Calculated properties

| Crystal | System | Theory | Remark | log K at 25 °C |
|---|---|---|---|---|
| reaction [SiO2(OH)2]²⁻ + C2H4O2 ⇌ [SiO2(C2H3O2)(OH)]²⁻ + H2O in aqueous solution | ligand, in any protonation state: acetate | PBE0-D3(BJ)/SMD//B3LYP-D4 with no outer waters | not checked against measurements, and ωB97M-V/SMD's mean absolute error on binding constants is 8.1 log units | 0.2 |